Computed values

We ran r²SCAN+rVV10 on AuAlSe2 (space group Ibam) and found that its heat of formation is -0.6 eV per atom.